[DFT (r2SCAN)] Sn at the Σ11 (113)[1-10] symmetric tilt grain boundary in bcc Mo, one solute atom per 0.99 nm² (remark: only its sign was checked against measurements): Rice-Wang change in work of separation per solute atom, solute at its most stable site on either fracture surface (negative if embrittling) = -1.54 eV, change in the Griffith work of interfacial separation due to the solute (most stable site on either fracture surface) = -0.25 J m⁻²
[DFT (r2SCAN)] Ni at the Σ19 (331) symmetric tilt boundary about the [1-10] axis in fcc Cu, one solute atom per 1.11 nm² (remark: only its sign was checked against measurements): Rice-Wang change in work of separation per solute atom, solute at its most stable site on either fracture surface (negative if embrittling) = 0.08 eV, change in the Griffith work of interfacial separation due to the solute (most stable site on either fracture surface) = 0.01 J m⁻²